Calculated properties

With DFT-r2SCAN, we obtain for Co2MnNiB2 (space group Fmm2) (+0.75% shear strain between [001] and [100]) a density of states within about 0.2 eV of the Fermi energy of 0.293 states/eV per atom, a spin polarisation near the Fermi level of -26.14 %, a maximum local spin moment of 3.179 μ_B, an energy relative to the unstrained structure of 0.218 meV per atom and a tangential stress of 1.028 GPa. Calculations on Ta2GaAl (space group C2) with DFT-PBEsol yield a density of states within about 0.4 eV of the Fermi energy of 0.445 states/eV per atom and a highest Γ-point phonon frequency of the simulation cell of 355.8 cm^-1.